Calculated properties

Ag4Pd2InSb (space group Immm, #71) was studied in MS-PBEl, where its DOS within ~0.4 eV of EF equals 0.368 states/eV per atom.